First-principles data

r2SCAN with HSE06 band edges gives the Si vacancy in LiSi2N3 (space group Cmc21) (in the growth regime where the defect forms most readily) a formation energy (charge +1, Fermi level at VBM) of 6.77 eV, a formation energy (charge -3, Fermi level at VBM) of 14.80 eV and a formation energy (charge -4, Fermi level at VBM) of 18.88 eV. r2SCAN with HSE06 band edges gives Sb on La's site in Ba2LaSbO6 (space group R-3) (in the growth that favours it most) a formation energy (charge -4, Fermi level at VBM) of 18.25 eV. r2SCAN with HSE06 band edges predicts that an interstitial H atom in Ca4SrP8 (space group C2/m) (in the growth regime where the defect forms most readily) (remark: further charges may be stable) has a formation energy (charge +1, Fermi level at VBM) of 0.19 eV and a formation energy (charge -1, Fermi level at VBM) of 2.91 eV. r2SCAN with HSE06 band edges predicts that the P vacancy in ordered In0.5Al0.5P (space group P-4m2) (in the growth regime where the defect forms most readily) has a formation energy (charge +3, Fermi level at VBM) of 1.26 eV, a formation energy (charge +2, Fermi level at VBM) of 1.48 eV, a formation energy (charge +1, Fermi level at VBM) of 1.34 eV, a formation energy (charge 0, Fermi level at VBM) of 2.82 eV, a formation energy (charge -1, Fermi level at VBM) of 4.66 eV and a formation energy (charge -2, Fermi level at VBM) of 6.81 eV.